At the ωB97M-V/SMD//B3LYP-D4 level, the second transition state in the aqueous cleavage of the Si-O bond of Si(OH)2-O in the ring Si(OH)2O(Si(OH)2O)2 (a cluster model of strained SiO2) by water (helped by H3PO4) (3 further explicit waters, etchant at 1 mol/L, associative path; at this point: Si-O breaks and 3 H transfers) shows a Wiberg bond index (WBI) for the Si-O bond to the departing group of 0.41, an IAO partial charge of the central Si of 1.89 e and a leaving O atom charge (IAO) of -0.90 e. According to ωB97M-V/SMD//B3LYP-D4, TS2 of the aqueous Si(OSiH$_3$)$_2$F-OSiH$_3$ + F⁻ reaction (Si–O cleavage, cluster model of SiO$_2$) (3 further explicit waters, etchant at 1 mol/L, associative path; at this point: Si-O forms) has a Wiberg bond index (WBI) for the Si-O bond to the departing group of 0.64, an IAO partial charge of the central Si of 1.92 e, a leaving O atom charge (IAO) of -1.03 e and a Wiberg bond index of the forming Si–O bond of 0.09.